Crystal  Space group  System  Functional  Remark  Result
Rh(111) with one Rh atom 4.3 Å below the surface replaced by Cu  -  -  RPBE on rescaled rev-vdW-DF2 geometries  the same calculation in rev-vdW-DF2 missed its lab check on pure metals  substitution energy (Cu taken from solid Cu, Rh returned to solid Rh) 0.46 eV
wurtzite GaN  P63mc  Pt on Ga's site  r²SCAN with HSE06 band edges  -  zero phonon line (electron capture at charge +1) 2.06 eV; relaxation energy (electron capture at charge +1) 0.49 eV; mean phonon energy (electron capture at charge +1) 68 meV; lower bound on the Huang Rhys factor (electron capture at charge +1) 7.3; classical barrier to nonradiative capture (electron capture at charge +1) 1.25 eV; emission width at 300 K (electron capture at charge +1) 0.46 eV
HfO₂ in the monoclinic P21/c structure, Sn content 6.25% of cation sites, uncompensated oxygen-vacancy content 1.56% of oxygen sites  -  no applied stress, one SQS realization with cell contents Hf₃₀Sn₂O₆₃  r2SCAN  not checked against measurements  shortest edge of the pseudocubic cell 5.105 Å; middle edge of the pseudocubic cell 5.177 Å; longest edge of the pseudocubic cell 5.304 Å
Ni2/MoS₂ monolayer, freestanding, with 1 in 16 top S atoms vacant  -  energetically preferred flat adsorption geometry  r²SCAN+rVV10  -  shortest Ni-Ni distance within the cluster 2.26 Å; shortest distance to a surface S atom 2.17 Å; net Bader charge on the cluster 0.20 e; net Hirshfeld spin moment on the cluster 0.0 μB; adhesion energy against the free cluster frozen in this shape (positive if bound) 5.36 eV
hydroxylated wurtzite ZnO(0001) with 5.6 bridging OH per nm², after replacing 3.7 OH per nm² by F  -  reaction OH(surface) + 1/2 F2(g) → F(surface) + 1/2 O2(g) + 1/2 H2(g), in-plane supercell area: 1.08 nm2  RPBE//r²SCAN+rVV10  not checked against measurements; the polar slab has an unscreened field  mean reaction energy (from zero up to this coverage) -0.81 eV
4H-SiC  P6₃mc  Cl_C, substitution at the 2b Wyckoff site, 4-fold coordinated by silicon, mean distance 1.88 Å, chemical potentials set to those of the pure elements  r²SCAN with HSE06 band edges  not converged with the cell's size; an unsure finite-size correction; not checked against measurements  formation energy with Fermi level in mid gap 4.75 eV; most stable charge with Fermi level in mid gap 3 e
wet-chemical oxidation of the Ge-Ge bond in a Ge(GeH₃)₂F-GeH₃ cluster representing germanium by aqueous PAA (peracetic acid)  -  one-step oxidation, [etchant] = 1 M, 3 extra explicit H2O  ωB97M-V/C-PCM//B3LYP-D4  this method missed its lab check  Gibbs energy of the reactant complex relative to the separated reactants (25 °C) 20.8 kJ/mol; Gibbs energy of the product complex relative to the separated reactants (25 °C) -344.8 kJ/mol
beta-Si3N4  P63/m  interstitial Fe, charge +2, spin 2, about Ci symmetry, nucleus: Si with 4 N at 1.70 to 1.77 Å, 2.84 Å from the atom with the most spin, mean of 2 alike  HSE06  the isotropic part lacks core polarization  principal ²⁹Si hyperfine value (smallest in size) 0.48 MHz; principal ²⁹Si hyperfine value (middle in size) 0.51 MHz; principal ²⁹Si hyperfine value (largest in size) -1.41 MHz
amorphous In-Ga-Zn oxide (In:Ga:Zn = 3:1:2)  -  Zn atom (neighbours O at 1.84, 1.93 and 1.96 Å; nearest metal In at 2.84 Å; 2.28 Å from the defect) at an O vacancy (charge +2; the missing O was bonded to 1 In, 1 Ga and 2 Zn; nearest metals Zn at 2.3 Å, In at 2.7 Å, Zn at 2.7 Å, Ga at 2.9 Å and Ga at 3.3 Å)  r2SCAN  such values missed their lab check; a learned potential made the glass  quadrupole coupling C_Q of ⁶⁷Zn 38.6 MHz; field-gradient asymmetry η 0.48
polar dissociation of an isolated ClNO molecule to NO⁺ and Cl⁻ by electron impact  -  -  PBE0-D3(BJ)//ωB97X-D3(BJ)  not checked against measurements  thermochemical threshold energy at 0 K 7.72 eV
gaseous SiMe(NHMe)  -  name: methyl(methylamido)silicon  ωB97X-D3(BJ)  -  Si-C distance (center to ligand) 1.907 Å; Si-N distance 1.707 Å; C-Si-N angle 99 degrees
the gas-phase dissociative ionization e⁻ + SiCpCl → SiCl⁺ + Cp + 2 e⁻  -  -  r²SCAN-D4//ωB97X-D3(BJ)  not checked against measurements  thermochemical threshold energy at 0 K 10.55 eV
W  Im-3m  large two-dimensional adatom island on the (110) face, no reconstruction, equilibrium shape at 0 K from the energies of steps running along [1-10], [1-11] and [001]  PBEsol  the same calculation in r2SCAN+rVV10 missed its lab check  ratio of the island's greatest width to its least 1.44; share of the island's perimeter (taken by the step along [1-10]) 6 %; share of the island's perimeter (taken by the step along [1-11]) 82 %; share of the island's perimeter (taken by the step along [001]) 11 %
gaseous SnH2Et2  -  name: diethyldihydridotin  ωB97M-V//ωB97X-D3(BJ)  not checked against measurements; the ion is at best metastable  adiabatic electron affinity -0.65 eV; anion vertical detachment energy 0.91 eV
pristine CoSi₂(111) terminated by a complete Si–Co–Si triple layer  -  surface Si atom (bonded to 3 Co and 2 Si, and to O of the adsorbate; level with the adsorbate-free surface's top heavy atom) beside intact adsorbed N2O, adsorption density 0.91 nm⁻²  PBEsol ΔSCF on r²SCAN+rVV10 geometries  its lab check passed, but had no case like this; at best metastable, as a reacted form is lower  core-level Si 2p3/2 binding energy (from the Fermi level, calibrated to one measured line) 99.66 eV; core-level Si 2p3/2 binding-energy shift (relative to the substrate's own line) 0.08 eV
amorphous InGaZnO₄ (a-InGaZnO₄)  -  O atom (neighbours Ga at 1.84 Å (which has 4 O), Zn at 1.89 Å (4 O), Zn at 1.89 Å (4 O); 2.3 Å from the defect) at an O vacancy holding one H (charge -1; as H on metal; the missing O was bonded to 1 In, 1 Ga and 2 Zn; nearest metals Ga at 1.7 Å, Zn at 2.0 Å, Zn at 2.4 Å, In at 3.1 Å and Ga at 3.2 Å)  r²SCAN ΔSCF  not checked against measurements; a learned potential made the glass; it may ionize in a larger cell; metals trap two of the electrons, and in HSE06 such forms are almost never as stable as charge +1; without the cell's charged background, about 0.2 eV higher per unit of positive charge  core-level O 1s binding-energy shift (relative to its element's mean in the defect-free film) -0.96 eV
Heusler Cu₂TiIn  -  r2SCAN-relaxed structure  LAK + Boltzmann transport with a constant relaxation time  the same calculation in r2SCAN missed its lab check on Hall coefficients for a constant mean free path  ordinary weak-field Hall coefficient at 295 K (negative if electron-like) -2.28 ×10⁻¹⁰ m³/C
short-circuited SrVO₃/PbZr₀.₅Ti₀.₅O₃/SrVO₃ (001) capacitor with a tetragonal P4mm film and VO₂-terminated electrodes  -  17 cation planes thick, ending in PbO, ordered alloy, cubic perovskite SrVO3 strained to fit the film, abrupt single-domain model, planes counted from the interface that the polarization points away from  r²SCAN+rVV10  not checked against measurements  density of states at the Fermi level in cation plane 1 0.013 per eV per cation; density of states at the Fermi level in cation plane 2 0.0059 per eV per cation; density of states at the Fermi level in cation plane 3 0.00038 per eV per cation; density of states at the Fermi level in cation plane 4 0.00011 per eV per cation; density of states at the Fermi level in cation plane 5 9.7e-06 per eV per cation; density of states at the Fermi level in cation plane 6 2.2e-06 per eV per cation
CHF₃ on (1×1)-H/Ru(0001), H at fcc sites  -  molecular adsorption, coverage 0.99 nm⁻²  vdW-DF2  not checked against measurements  adsorption energy (negative if bound) -0.18 eV
the aqueous cleavage of the Si-Cl bond of Si(OSiH3)2(OH)-Cl (a cluster model of SiO2 with leftover Cl) by water (helped by HF)  -  3 further explicit waters, etchant at 1 mol/L, associative path  ωB97M-V/C-PCM//B3LYP-D4  this method missed its lab check  Gibbs energy of the reactant complex relative to the separated reactants (25 °C) 29.8 kJ/mol; Gibbs energy of the first transition state relative to the separated reactants (Si-O forms and H transfer, 25 °C) 55.0 kJ/mol; Gibbs energy of the intermediate relative to the separated reactants (adduct, 25 °C) 38.7 kJ/mol; Gibbs energy of the second transition state relative to the separated reactants (Si-Cl breaks and H transfer, 25 °C) 45.6 kJ/mol; Gibbs energy of the product complex relative to the separated reactants (25 °C) -7.1 kJ/mol
amorphous Ta2O5 with 4.7 OH per nm²  -  reaction O-H* + Hf(NMe2)4 → O-Hf(NMe2)3* + HNMe2 (Hf(NMe2)4 = tetrakis(dimethylamido)hafnium) at a full inhibitor layer of acetylacetone (enol) (bound by Hacac + OH* → C5H7O2* + H2O; 3.1 per nm²), less one molecule per cell,, 1.27 nm² cell, gas at 10 Pa  transition-state theory on HSE06-D3(BJ)//r²SCAN+rVV10  not checked against measurements; one patch of a glass that a learned potential made; other bonds change too; the slab has a lower form; with estimated vibrations  log10 of the reverse rate constant in s⁻¹ (250 °C) 8.3; log10 of the reaction probability per collision (250 °C) 0.0
the (307)[010] symmetric tilt grain boundary in C11b MoSi2  -  -  r²SCAN + Landauer transport  this method missed its lab check on pure metals' clean boundaries; sensitive to the cell, as the crystal has few channels; may not be converged  specific resistance 10.9 fΩ m²; mean electron reflection probability 59.9 %; Landauer conductance per area 0.05499 ×10¹⁵ S/m²
(2,4-dimethylpentadienyl)(ethylcyclopentadienyl)ruthenium adsorbed on hydroxylated monoclinic ZrO2(-111), with 4.5 bridging OH per nm²  -  coverage 0.75 per nm², intact  rev-vdW-DF2//r²SCAN+rVV10  not checked against measurements  adsorption energy (negative if bound) -0.85 eV
gaseous GeF4(NCMe)  -  name: (acetonitrile)tetrafluorogermanium  binary-encounter-Bethe (BEB) theory on Hartree-Fock orbitals with an ωB97M-V threshold  not checked against measurements  electron-impact ionization rate coefficient (Maxwellian electrons, kT = 2 eV) 3.3e-17 m³/s; electron-impact ionization rate coefficient (Maxwellian electrons, kT = 3 eV) 5.2e-16 m³/s; electron-impact ionization rate coefficient (Maxwellian electrons, kT = 5 eV) 6e-15 m³/s; electron-impact ionization rate coefficient (Maxwellian electrons, kT = 10 eV) 4.8e-14 m³/s